First-principles data

Q: What does GGA-PBEsol give for a freestanding sheet of cobalt(II) bromide?
A: The lowest optical phonon at the zone centre (negative if imaginary) is 89.57 cm⁻¹.

Q: What does MACE-MPA-0 (machine-learned potential) give for CsNaSe [F-43m, no. 216]?
A: The lowest optical phonon at the zone centre (negative if imaginary) is 63.66 cm⁻¹.

Task: estimate the EAM (force field) result for Ti3W9Al4 [C2, no. 5].
Answer: lowest optical phonon at the zone centre (negative if imaginary) 69.62 cm⁻¹

Task: estimate the GGA-PBEsol result for scandium tantalate [P-4m2, no. 115].
Answer: lowest optical phonon at the zone centre (negative if imaginary) -125.0 cm⁻¹, mean electronic relative permittivity 6.127, long-wavelength refractive index (mean over directions) 2.475 and birefringence (extraordinary less ordinary index) -0.283